Formula, Case, Theory, Remark, Quadrupole coupling C_Q of ¹⁷O [MHz]
amorphous InGaZnO₄ with a low mass density of 4.75 g cm⁻³, "O atom (bonded to 2 Ga and 1 Zn at 1.84 to 2.07 Å), defect-free, quenched sample 8", r2SCAN with semicore states, such values missed their lab check; a learned potential made the glass, 4.90